## hexagonal MnAl$_{6}$Si$_{2}$ in P$\bar{6}$2m
r2SCAN meta-GGA results
volume: 15.1 Å3/atom

## tetragonal plutonium oxybromide (PuOBr) in P4/nmm, (1 0 0) facet, 4.0 Å film
PBEsol+U results
IP: 5.37 eV

## MgRu2Sn2 in P4/mbm
GGA-PBEsol results
volume: 17.6 Å3/atom

## gallium monoxide (GaO), (110) film, about 9 Å thick, with In for the outermost Ga
r2SCAN meta-GGA results
remark: doubtful: a missing or small moment may come from starting with too little spin, or none
theoretical energy band gap: 0.00 eV